DFT results

crystal & system & theory & remark & initial-state O 1s core-level shift (CLS) from the mean O binding energy in the defect-free film [eV] & initial-state chemical shift of the O 1s XPS binding energy from the same atom's defect-free value [eV] \\
\hline
In-Ga-O in the amorphous phase (In:Ga at. ratio 1:1) & O atom (bonded to 1 In and 2 Ga; 1.57 Å from the defect) at interstitial H (charge +1; as a hydroxyl; nearest metals Ga at 2.3 Å, Ga at 2.4 Å, Ga at 2.7 Å, Ga at 2.8 Å and In at 2.9 Å) & DFT (r2SCAN) & not checked against measurements; a learned potential made the glass; without the cell's charged background, about 0.2 eV higher per unit of positive charge; with the core hole its sign may differ & 0.59 & 0.57 \\
amorphous In-Ga-Zn-O (In:Ga:Zn = 1:3:2) & O atom (bonded to 2 In and 2 Zn; 3.78 Å from the defect) at interstitial H (charge +1; as a hydroxyl; nearest metals Zn at 2.5 Å, Zn at 2.5 Å, In at 2.6 Å, In at 2.7 Å and In at 2.8 Å) & DFT (r2SCAN) & not checked against measurements; a learned potential made the glass; without the cell's charged background, about 0.2 eV higher per unit of positive charge; with the core hole its sign may differ & -0.19 & 0.22 \\
non-crystalline InGaZnO4 formed by cooling at 3 kelvin per picosecond & O atom (bonded to 3 In and 1 Zn; 3.88 Å from the defect) at an O vacancy (charge +2; the missing O was bonded to 1 Ga and 2 Zn; nearest metals Zn at 2.2 Å, Ga at 2.7 Å, Zn at 2.8 Å, Zn at 3.0 Å and Ga at 3.5 Å) & DFT (r2SCAN) & not checked against measurements; a learned potential made the glass; includes a lasting rearrangement of the glass; without the cell's charged background, about 0.2 eV higher per unit of positive charge; with the core hole its sign may differ & 0.16 & -0.13 \\
In-Ga-O in the amorphous phase (In:Ga at. ratio 1:2) & O atom (bonded to 1 In and 2 Ga; 2.38 Å from the defect) at interstitial H (charge -1; as H on metal; nearest metals In at 1.8 Å, Ga at 2.3 Å, Ga at 2.5 Å, In at 3.0 Å and In at 3.1 Å) & DFT (r2SCAN) & not checked against measurements; a learned potential made the glass; usually not the lowest form at this charge; without the cell's charged background, about 0.2 eV higher per unit of positive charge; with the core hole its sign may differ & -0.09 & -0.24 \\
In-Ga-O in the amorphous phase (In:Ga at. ratio 2:1) & O atom (bonded to 2 In and 1 Ga; 2.48 Å from the defect) at interstitial H (charge -1; as a hydroxyl; nearest metals In at 2.4 Å, In at 2.5 Å, In at 2.5 Å, In at 2.9 Å and Ga at 3.2 Å) & DFT (r2SCAN) & not checked against measurements; a learned potential made the glass; it may ionize in a larger cell; metals trap two of the electrons, and in HSE06 such forms are almost never as stable as charge +1; includes a lasting rearrangement of the glass; without the cell's charged background, about 0.2 eV higher per unit of positive charge; with the core hole its sign may differ & -0.14 & 0.27 \\
amorphous In-Ga-Zn-O (In:Ga:Zn = 1:4:1) & O atom (bonded to 1 In and 2 Ga; 2.59 Å from the defect) at an O vacancy holding one H (charge -1; as H on metal; the missing O was bonded to 1 In and 2 Ga; nearest metals In at 1.8 Å, Ga at 1.8 Å, Ga at 2.4 Å, Ga at 3.2 Å and Ga at 3.3 Å) & DFT (r2SCAN) & not checked against measurements; a learned potential made the glass; metals trap two of the electrons, and in HSE06 such forms are almost never as stable as charge +1; without the cell's charged background, about 0.2 eV higher per unit of positive charge; with the core hole its sign may differ & 0.27 & -0.27 \\
amorphous In-Ga-Zn-O (In:Ga:Zn = 2:3:1) & O atom (bonded to 2 In and 1 Ga; 2.92 Å from the defect) at an O vacancy (charge 0; the missing O was bonded to 1 In and 2 Ga; nearest metals In at 1.6 Å, Ga at 1.8 Å, Ga at 2.1 Å, In at 2.9 Å and In at 3.6 Å) & DFT (r2SCAN) & not checked against measurements; a learned potential made the glass; with the core hole its sign may differ & -0.67 & 0.15 \\
In-Zn-O in the amorphous phase (In:Zn at. ratio 2:1) & O atom (bonded to 3 In and 1 Zn; 2.68 Å from the defect) (the lower in shift of 2 such) at an O vacancy holding two H (charge 0; as two H on metals; the missing O was bonded to 4 In; nearest metals In at 1.9 Å, In at 2.1 Å, In at 2.4 Å, In at 2.6 Å and In at 3.4 Å) & DFT (r2SCAN) & not checked against measurements; a learned potential made the glass; with the core hole its sign may differ & -0.48 & 0.13 \\
amorphous In-Ga-Zn oxide (In:Ga:Zn = 3:2:1) & O atom (bonded to 1 In, 1 Ga and 1 Zn; 3.98 Å from the defect) at an O vacancy (charge 0; the missing O was bonded to 2 In, 1 Ga and 1 Zn; nearest metals Zn at 1.5 Å, Ga at 1.7 Å, In at 2.2 Å, In at 2.7 Å and In at 3.2 Å) & DFT (r2SCAN) & not checked against measurements; a learned potential made the glass; with the core hole its sign may differ & -0.20 & -0.03 \\
amorphous In-Ga-Zn oxide (In:Ga:Zn = 10:1:1) & O atom (bonded to 4 In; 3.37 Å from the defect) (the lower in shift of 2 such) at an O vacancy (charge +2; the missing O was bonded to 2 In and 1 Zn; nearest metals In at 2.4 Å, Zn at 2.5 Å, In at 2.6 Å, In at 3.3 Å and In at 3.6 Å) & DFT (r2SCAN) & not checked against measurements; a learned potential made the glass; the structure isn't a minimum in HSE06; includes a lasting rearrangement of the glass; without the cell's charged background, about 0.2 eV higher per unit of positive charge; with the core hole its sign may differ & 0.04 & 0.03 \\
amorphous Ga-Zn oxide (Ga:Zn = 1:5) & O atom (bonded to 1 Ga and 2 Zn; 2.92 Å from the defect) at an O vacancy holding two H (charge 0; as two H on metals; the missing O was bonded to 4 Zn; nearest metals Zn at 1.6 Å, Zn at 2.1 Å, Zn at 2.1 Å, Zn at 2.7 Å and Zn at 3.5 Å) & DFT (r2SCAN) & not checked against measurements; a learned potential made the glass; includes a lasting rearrangement of the glass; with the core hole its sign may differ & -0.05 & 0.17 \\
In-Zn-O in the amorphous phase (In:Zn at. ratio 5:1) & O atom (bonded to 4 In; 2.92 Å from the defect) at an O vacancy (charge +2; the missing O was bonded to 3 In; nearest metals In at 2.5 Å, In at 2.6 Å, In at 2.6 Å, In at 3.4 Å and In at 3.4 Å) & DFT (r2SCAN) & not checked against measurements; a learned potential made the glass; without the cell's charged background, about 0.2 eV higher per unit of positive charge; with the core hole its sign may differ & 0.22 & 0.22 \\
amorphous-phase Ga2O3 & O atom (bonded to 3 Ga; 3.14 Å from the defect) at interstitial H (charge +1; as a hydroxyl; nearest metals Ga at 2.3 Å, Ga at 2.4 Å, Ga at 2.7 Å, Ga at 2.7 Å and Ga at 3.0 Å) & DFT (r2SCAN) & not checked against measurements; a learned potential made the glass; without the cell's charged background, about 0.2 eV higher per unit of positive charge; with the core hole its sign may differ & -0.11 & 0.05 \\
amorphous Ga-Zn oxide (Ga:Zn = 1:2) & O atom (bonded to 2 Ga and 1 Zn; 2.82 Å from the defect) at interstitial H (charge -1; as H on metal; nearest metals Zn at 1.7 Å, Ga at 1.7 Å, Ga at 2.7 Å, Zn at 2.8 Å and Zn at 3.1 Å) & DFT (r2SCAN) & not checked against measurements; a learned potential made the glass; usually not the lowest form at this charge; without the cell's charged background, about 0.2 eV higher per unit of positive charge; with the core hole its sign may differ & -0.17 & -0.18 \\
In-Ga-O in the amorphous phase (In:Ga at. ratio 1:5) & O atom (bonded to 1 In and 3 Ga; 2.85 Å from the defect) at interstitial H (charge -1; as H on metal; nearest metals Ga at 1.7 Å, In at 1.8 Å, Ga at 2.3 Å, In at 2.8 Å and Ga at 3.6 Å) & DFT (r2SCAN) & not checked against measurements; a learned potential made the glass; usually not the lowest form at this charge; without the cell's charged background, about 0.2 eV higher per unit of positive charge; with the core hole its sign may differ & 0.21 & -0.07 \\
amorphous Ga-Zn oxide (Ga:Zn = 5:1) & O atom (bonded to 3 Ga; 2.78 Å from the defect) at an O vacancy with one H 2.2 Å away (charge -1; as H on metal; the missing O was bonded to 2 Ga and 1 Zn; the metals nearest to the vacant site are Ga at 1.6 Å, Ga at 1.7 Å, Zn at 2.4 Å, Ga at 3.0 Å and Ga at 3.1 Å) & DFT (r2SCAN) & not checked against measurements; a learned potential made the glass; metals trap two of the electrons; without the cell's charged background, about 0.2 eV higher per unit of positive charge; with the core hole its sign may differ & 0.34 & -0.06 \\